formula; system; theory; remark; reactive adsorption energy E_ads vs. gas-phase adsorbate (more negative = stronger binding) [eV]
BuPO3H2 adsorbed on dried amorphous SiO2, with strained, exposed Si and 1.4 free OH per nm²; coverage 0.69 per nm², reacted: split into C4H10PO3 (on Si) and H (on O), 1 O-H bond opened; r2SCAN+rVV10; "this method missed its lab check; one small patch, and a learned potential made the glass; the surface is metastable, as it has a lower form; other products may be lower"; -3.52
tBuCOOH adsorbed on amorphous HfO2 with 6.7 OH per nm²; coverage 0.84 per nm², reacted: split into C5H9O2 (on Hf) and H (on O), 1 O-H bond opened; r2SCAN+rVV10; "not checked against measurements; one small patch, and a learned potential made the glass; other products may be lower"; -1.78
HfCp(NMe2)3 adsorbed on Mo(110), with half a layer of O in threefold hollows (2×1); coverage 0.89 per nm², reacted: split into HfC9H17N2 (on Mo and O) and C2H6N (on Mo), 1 Hf-N bond opened; rev-vdW-DF2; "not checked against measurements; other products may be lower"; -2.90
F2 on NH2/H-terminated Si(100)-(2×1), one of each per dimer, with the NH2 groups all on one side of the dimer row; coverage 0.85 per nm², reacted: split into 2 × F (on Si), 1 F-F bond opened; HSE06-D3//r2SCAN+rVV10; not checked against measurements; -8.08
NH adsorbed on Si0.5Ge0.5(100)-(2×1), with one H on each dimer atom; coverage 0.82 per nm², reacted: NH2 (with H from the surface, on Si); ωB97M-V//r2SCAN+rVV10; "not checked against measurements; one random arrangement of the alloy; other products may be lower"; -4.81
CF2 over fluorinated c-In2O3(111) (bixbyite, 3.4 F_br per nm²); coverage 0.56 per nm², reacted: split into CF (on O) and F (on In), 1 C-F bond opened; RPBE-D3//r2SCAN+rVV10; "not checked against measurements; electrons probably enter the slab's conduction band, so it's sensitive to the cell and method; other products may be lower"; -2.63
WCl5 adsorbed on bare Ru(0001); coverage 0.99 per nm², reacted: split into WCl3 (on Ru) and 2 × Cl (on Ru), 2 W-Cl bonds opened; rev-vdW-DF2; "the same calculation in r2SCAN+rVV10 missed its lab check; other products may be lower"; -5.53
CO on OH/H-terminated Ge(100)-(2×1), one of each per dimer, with the OH groups all on one side of the dimer row; coverage 0.78 per nm², reacted: CHO2 (with OH from the surface, on Ge); RPBE-D3//r2SCAN+rVV10; "not checked against measurements; other products may be lower"; -0.95
SiH2(NEt2)2 adsorbed on bare anatase TiO2(101); coverage 0.52 per nm², reacted: its Si on 1 O, rearranged, and in the adsorbate 1 Si-H bond opened and 1 N-H bond formed; rev-vdW-DF2//r2SCAN+rVV10; "not checked against measurements; electrons probably enter the slab's conduction band, so it's sensitive to the cell and method; other products may be lower"; -2.02
CF2/wurtzite ZnO(10-10) adsorption system, fluorinated surface with 11.9 fluorine atoms/nm²; coverage 0.75 per nm², reacted: split into CF (on O and Zn) and F (on Zn), 1 C-F bond opened; RPBE-D3//r2SCAN+rVV10; "not checked against measurements; the surface is metastable, as it has a lower form; other products may be lower"; -1.65
MeSO3H adsorbed on TiN(111), with a full layer of O in the places of the next N, and H on one O in three; coverage 1.08 per nm², reacted: split into CH3SO3 (unbound) and H (on O), 1 O-H bond opened; r2SCAN+rVV10; "not checked against measurements; an idealized termination; other products may be lower"; -1.20
ZnEt2 adsorbed on amorphous Al2O3 with 7.2 F per nm²; coverage 0.45 per nm², reacted: split into ZnC2H5 (on O) and C2H5 (on Al), 1 Zn-C bond opened; RPBE-D3//r2SCAN+rVV10; "not checked against measurements; one small patch, and a learned potential made the glass; the surface is metastable, as it has a lower form; other products may be lower"; -1.54
H2O2 adsorbed on bare Co(0001); coverage 1.19 per nm², reacted: split into 2 × OH (on Co), 1 O-O bond opened; r2SCAN+rVV10; "this method missed its lab check; other products may be lower"; -5.20
iPrOH adsorbed on bare θ-TaN(0001), ending in Ta; coverage 1.12 per nm², reacted: split into C3H7O (on Ta) and H (on Ta), 1 O-H bond opened; vdW-DF2; "the same calculation in r2SCAN+rVV10 missed its lab check; the surface is metastable, as it has a lower form; other products may be lower"; -3.79
HCl adsorbed on GaN(0001), with H on three in four of the top Ga atoms; coverage 0.95 per nm², reacted: split into Cl (on Ga) and H2 (with H from the surface, unbound), 1 Cl-H bond opened; ωB97M-V//r2SCAN+rVV10; "not checked against measurements; the slab has an unscreened polarization field; other products may be lower"; -1.45
F2 on the bare iridium (111) surface; coverage 0.98 per nm², reacted: split into 2 × F (on Ir), 1 F-F bond opened; r2SCAN+rVV10; this method missed its lab check; -5.16
SiCl4 on the bare copper (110) surface; coverage 0.93 per nm², reacted: split into SiCl3 (on Cu) and Cl (on Cu), 1 Si-Cl bond opened; rev-vdW-DF2; "the same calculation in r2SCAN+rVV10 missed its lab check; other products may be lower"; -1.83
HF on AlN(10-10) with every top Al capped by one NH2 and every top N capped by one H; coverage 1.08 per nm², reacted: split into F (unbound) and H (on N), 1 F-H bond opened; HSE06-D3//r2SCAN+rVV10; not checked against measurements; -1.02
SiH2I2 adsorbate on the (010) face of fluorinated β-Ga2O3, 2.9 terminal F/nm² and 8.7 bridging F/nm²; coverage 0.73 per nm², reacted: split into SiH2FI (with F from the surface, on Ga) and I (on Ga), 1 I-Si bond opened; HSE06-D3//r2SCAN+rVV10; "not checked against measurements; the surface is metastable, as it has a lower form; other products may be lower"; -2.13
GeCl4 on unpassivated RuAl(110); coverage 1.00 per nm², reacted: split into GeCl (on Ru) and 3 × Cl (on Al and Ru), 3 Ge-Cl bonds opened; vdW-DF2; the same calculation in r2SCAN+rVV10 missed its lab check; -3.48